DFT results

LDA gives YCu$_{2}$Al$_{3}$ intermetallic in P6/mmm, No. 191 a density of states N(E) averaged over approximately E$_{F}$ ± 0.4 eV of 0.278 states/eV per atom.
r²SCAN predicts that a zinc-for-silicon substitution in Zr$_{6}$FeSi$_{2}$ (zirconium iron silicide) in P31m, No. 157 (1 of 6 replaced) has a density of states N(E) averaged over approximately E$_{F}$ ± 0.4 eV of 1.037 states/eV per atom.
HSE06 gives La5Ag2In in I4/mcm a density of states N(E) averaged over approximately E$_{F}$ ± 0.4 eV of 0.996 states/eV per atom.
PBEsol gives TiPt$_{5}$ intermetallic in P2/m, No. 10 a density of states N(E) averaged over approximately E$_{F}$ ± 0.4 eV of 0.799 states/eV per atom.
r²SCAN gives a neutral nitrogen-site vacancy (next to 4 Hf, 1 Ti and 1 V) in HfTi$_{2}$VN$_{4}$ (hafnium titanium vanadium nitride) in P4mm, No. 99 (supercell size: 32 atoms) a density of states N(E) averaged over approximately E$_{F}$ ± 0.4 eV of 0.555 states/eV per atom.
LDA gives a neutral aluminum-site vacancy in Ti$_{3}$Cu$_{2}$Al intermetallic in P4/mmm, No. 123 (supercell size: 24 atoms) a density of states N(E) averaged over approximately E$_{F}$ ± 0.4 eV of 1.234 states/eV per atom.
r²SCAN gives Mg$_{8}$In$_{3}$ intermetallic in C2/m, No. 12 a density of states N(E) averaged over approximately E$_{F}$ ± 0.4 eV of 0.379 states/eV per atom.
r²SCAN gives Nb$_{3}$V$_{2}$Tl intermetallic in Cmmm, No. 65 a density of states N(E) averaged over approximately E$_{F}$ ± 0.4 eV of 0.899 states/eV per atom and an enthalpy of mixing ΔH$_{mix}$ from the Cmmm end members V$_{5}$Tl and Nb$_{5}$Tl of 68.83 meV per atom.
r²SCAN predicts that WMo11 in Immm has a density of states N(E) averaged over approximately E$_{F}$ ± 0.4 eV of 0.585 states/eV per atom.
HISS gives a neutral cobalt-on-platinum antisite in PdPtCo$_{2}$Ge$_{2}$ (palladium platinum cobalt germanide) in P4mm, No. 99 (supercell size: 24 atoms) a density of states N(E) averaged over approximately E$_{F}$ ± 0.4 eV of 0.238 states/eV per atom, a spin polarization near the Fermi level of 13.48 %, a total spin magnetic moment of the cell of 14.34 μB and a largest single-site spin moment (m$_{max}$) of 2.210 μB.
LDA gives a neutral lanthanum-site vacancy (next to 1 Ge, 2 P and 3 Te) in Ge1 La4 P1 Te2 in P2/m, No. 10 (supercell size: 32 atoms) a density of states N(E) averaged over approximately E$_{F}$ ± 0.4 eV of 0.264 states/eV per atom.
PBEsol gives a silver-for-iron substitution in Cl1 Fe1 Li1 Mo1 O4 in P2$_{1}$/m, No. 11 (1 of 4 replaced) a density of states N(E) averaged over approximately E$_{F}$ ± 0.4 eV of 0.312 states/eV per atom, a spin polarization near the Fermi level of -99.00 %, a total spin magnetic moment of the cell of 13 μB and a largest single-site spin moment (m$_{max}$) of 3.509 μB.
r²SCAN+SOC predicts that a bismuth-for-tin substitution in La$_{3}$SnO$_{3}$ (lanthanum tin oxide) in C2/m, No. 12 (1 of 4 replaced) (remark: doubtful: the average over energy may be far from the value at the Fermi level itself, and can even change the other way) has a density of states N(E) averaged over approximately E$_{F}$ ± 0.4 eV of 0.198 states/eV per atom.
HSE06 predicts that an indium-for-gold substitution in Mg$_{2}$PdAu$_{4}$Zn intermetallic in P4/mmm, No. 123 (1 of 16 replaced) (remark: doubtful) has a density of states N(E) averaged over approximately E$_{F}$ ± 0.4 eV of 0.239 states/eV per atom.
PBEsol predicts that an iridium-for-rhodium substitution in RhInBi intermetallic in F$\bar{4}$3m, No. 216 (1 of 8 replaced) has a density of states N(E) averaged over approximately E$_{F}$ ± 0.4 eV of 0.447 states/eV per atom.
LDA predicts that a neutral aluminum-on-scandium antisite (next to 4 Ag and 4 Al) in Sc$_{4}$AgAl$_{3}$ intermetallic in Pmmm, No. 47 (supercell size: 32 atoms) has a density of states N(E) averaged over approximately E$_{F}$ ± 0.4 eV of 0.696 states/eV per atom.
HSE06 predicts that a neutral selenium-on-molybdenum antisite (next to 6 Se) in Mo2 Se7 Ta2 Te1 in Pm, No. 6 (supercell size: 24 atoms) has a density of states N(E) averaged over approximately E$_{F}$ ± 0.4 eV of 0.326 states/eV per atom.
HSE06 predicts that Sc$_{5}$Co$_{2}$As (scandium cobalt arsenide) in Fmmm, No. 69 has a density of states N(E) averaged over approximately E$_{F}$ ± 0.4 eV of 0.740 states/eV per atom.
PBEsol predicts that a tungsten-for-rhenium substitution in NaReF$_{6}$ (sodium rhenium fluoride) in Fm$\bar{3}$m, No. 225 (1 of 4 replaced) has a density of states N(E) averaged over approximately E$_{F}$ ± 0.4 eV of 0.548 states/eV per atom, a spin polarization near the Fermi level of 86.21 %, a total spin magnetic moment of the cell of 7 μB and a largest single-site spin moment (m$_{max}$) of 1.155 μB.
MS0 predicts that a neutral iron-site vacancy in Ti$_{2}$FeIr intermetallic in P4/mmm, No. 123 (supercell size: 32 atoms) has a density of states N(E) averaged over approximately E$_{F}$ ± 0.4 eV of 0.597 states/eV per atom, a spin polarization near the Fermi level of 20.69 %, a total spin magnetic moment of the cell of 2.375 μB and a largest single-site spin moment (m$_{max}$) of 1.316 μB.
r²SCAN predicts that a ruthenium-for-iron substitution in Fe$_{2}$PtPdSi$_{2}$ (iron platinum palladium silicide) in P4mm, No. 99 (1 of 8 replaced) has a density of states N(E) averaged over approximately E$_{F}$ ± 0.4 eV of 0.467 states/eV per atom, a spin polarization near the Fermi level of -59.78 %, a total spin magnetic moment of the cell of 15.63 μB and a largest single-site spin moment (m$_{max}$) of 2.501 μB.
PBEsol predicts that a neutral indium-site vacancy (site 1 of 2) in AgCuIn$_{4}$ intermetallic in Cccm, No. 66 (supercell size: 36 atoms) (remark: doubtful) has a density of states N(E) averaged over approximately E$_{F}$ ± 0.4 eV of 0.357 states/eV per atom.
r²SCAN+SOC predicts that an aluminum-for-germanium substitution (next to 8 Pd and 1 Zr) in ZrPd$_{3}$Ge$_{2}$ (zirconium palladium germanide) in Pmc2$_{1}$, No. 26 (1 of 8 replaced) has a density of states N(E) averaged over approximately E$_{F}$ ± 0.4 eV of 0.521 states/eV per atom.
HSE06 gives a cadmium-for-silver substitution (4-fold site) in Ba$_{2}$Ag$_{3}$GaSn$_{4}$ intermetallic in P$\bar{4}$m2, No. 115 (1 of 12 replaced) a density of states N(E) averaged over approximately E$_{F}$ ± 0.4 eV of 0.325 states/eV per atom.